- Ba₂InIrO₆ (C2/m), (201̄) face, top layer In, then Ba, from the bulk band edges: DFT-r2SCAN electron affinity 3.75 eV
- MgRhF6 (R-3), (0001) surface, ending in half a plane of Mg over 3 F: DFT-r2SCAN outer atoms move out from slab middle (Mg) -2.11 Å
- indium gallium zinc oxide (P2/m), vacancy–vacancy defect pair (V_{O}–V_{O}), ordered mixed crystal: DFT-HSE06 (remark: v_O–v_O(+4) may not be converged) binding energy (positive if they attract) (Fermi level at the valence band's top) -0.51 eV, binding energy (positive if they attract) (Fermi level at mid-gap) -0.51 eV
- B₂Ni₃Zn (C2/m), (001) face, top layer Zn, then Ni: DFT-r2SCAN outer atoms move out from slab middle (Zn) -0.14 Å
- rutile magnesium difluoride (P4₂/mnm), Sc-for-Mg substitution: r2SCAN with HSE06 band edges transition level above valence band (+1/0) 7.72 eV, transition level below conduction band (+1/0) 1.75 eV
- ZrAu2 (I4/mmm), (101) surface, ending in Au over Zr: DFT-r2SCAN work function 4.88 eV
- hexagonal trilithium phosphide (P6₃/mmc), Si-for-P substitution: r2SCAN with HSE06 band edges unpaired electrons (charge +1) 2, unpaired electrons (charge 0) 1, unpaired electrons (charge -1) 0.00
- La2MoO6 (I-42m), (101) surface, ending in La over O, from the bulk band edges: DFT-HSE06 ionization energy 6.68 eV
- CuO₆PtSr₃ (C2/c), (111̄) face, top layer Sr, then Sr and 2 O: DFT-r2SCAN filled surface states above valence top 0.11 eV, tensile surface stress averaged over directions 1.0 N/m
- Ag₂GeSTe₂ (Cmc2₁), H interstitial: DFT-HSE06 transition level above valence band (+1/-1) 0.29 eV, transition level below conduction band (+1/-1) 0.39 eV
- Hg2GeSiAs4 (I-4), (101) surface, ending in As over Hg: r2SCAN+rVV10 work function 4.71 eV
- Hf₀.₇₃₃Zr₀.₂₆₇S₃ (P2₁/m), random-alloy phase: r2SCAN+rVV10 volume 20.6 Å³ per atom
- C14 Laves phase Fe₂Ti, (0001) face, top layer half a layer of Fe, then Ti: DFT-r2SCAN moment within spheres of topmost atoms (Fe) 2.93 μB, moment within spheres of topmost atoms (Ti) 1.42 μB
- O₁₂TiV₇ (P1): r2SCAN+U energy above hull 2 meV/atom, density 4.86 g/cm³
- CuHg2GaS4 (I-4), (110) surface, ending in half a plane of CuHg over S: DFT-r2SCAN surface energy 0.52 J/m²
- monoclinic hafnium dioxide, F–Nb defect pair (F_{O}–Nb_{Hf}): PBE0 (remark: some electrons of F_O–Nb_Hf(-3) may be the host's own) transition level above valence band (0/-3) 5.97 eV